Simulation summary

crystal  space group  system  functional  remark  work function [eV]
BiGa₄In(112̄0)  P6/mmm  film thickness 4.7 Å  HSE06  doubtful  4.3
Cu₂Au₅(110)  C2/c  film thickness 8.9 Å  GAM  -  4.7
IrTe₅  -  (010) slab, thickness ≈ 8 Å, S substituted for the outermost Te  r2SCAN  -  5.3
CuPdSc₂(110)  P4/mmm  film thickness 6.9 Å  PBEsol  -  3.5
RuMoWV(110)  F4̄3m  film thickness 4.3 Å  r2SCAN  -  4.5
Ag₄BaSb₂(100)  P4₂/mnm  film thickness 8.5 Å  PBEsol  doubtful  4.2
IrV₂C(112̄0)  P6₃/mmc  film thickness 7.1 Å  HSE06  -  4.1
NiMgP(100)  P4/nmm  film thickness 5.6 Å  SCAN+rVV10  -  4.3
InHfSc₂(110)  P4/mmm  film thickness 9.2 Å  r²SCAN+SOC  -  3.7
YBa₂S₃(101̄0)  P3̄m1  film thickness 14.4 Å  PBEsol  -  2.4
Au₃Pd₄Sc(100)  I4/mmm  film thickness 6.1 Å  r2SCAN  -  4.7
NbCuK₂Se₄(100)  Fddd  film thickness 4.3 Å  r2SCAN  doubtful: a missing or small moment may come from starting with too little spin, or none  3.7
PdLaSb₂  -  (100) slab, roughly 9 angstroms thick  r2SCAN  -  3.8
AlGa₂Zr₆  -  (101̄0) slab, thickness t ≈ 13 Å (ordered-cell indices), Si substitution at the outermost Ga sites  r2SCAN  -  3.6
CaPdIn2  -  (001) film, about 8 Å thick, with Sn for the outermost In  PBEsol  -  4.2
SrAg4  I4/mmm  (100) surface, 6.4 Å film  HSE06  -  3.5
Zn₂Au₂Sr(100)  I4/mmm  film thickness 6.3 Å  r²SCAN+D3(BJ)  -  3.6
AlRu₃Nb₂(110)  P4/mmm  film thickness 4.4 Å  HSE06  -  4.6
Al₄NiSc₂Si₂  -  (001) slab, ca. 9 Å thick, in the ordered crystal's own setting  optB88-vdW  -  3.5
Al₂Y₆N(111)  Fm3̄m  film thickness 21.9 Å  r²SCAN+SOC  -  3.6
AlCo₂Ti  -  (100) slab, ca. 9 Å thick, in the ordered crystal's own setting  r2SCAN  doubtful: the cells may be in different spin or electronic states, so their differences needn't come from the stated change  4.4
SnGa₂Mn₂(101̄0)  P3̄m1  film thickness 11.3 Å  SOGGA  -  4.2
UPS(100)  P4/nmm  film thickness 3.7 Å  HISS  doubtful: this k-mesh is coarse for a metal  5.1
Ti3VC2N2  Cm  (010) surface, 5.9 Å film  r²SCAN+D3(BJ)-ATM  -  3.7